Crystal; Case; Functional; Remark; Principal ¹¹B hyperfine value (smallest in size) [MHz]; Principal ¹¹B hyperfine value (middle in size) [MHz]; Principal ¹¹B hyperfine value (largest in size) [MHz]; Core-polarization part of the isotropic ¹¹B hyperfine coupling [MHz]
c-BN; carbon-vacancy pair (C_B–V_B), charge 0, spin 1, about Cs symmetry, nucleus: B with 4 N at 1.51 to 1.58 Å, 3.04 Å from the atom with the most spin, mean of 2 alike; HSE06; in a test radical the isotropic part was over 25% off the all-electron value; -6.13; -9.17; -9.91; 0.91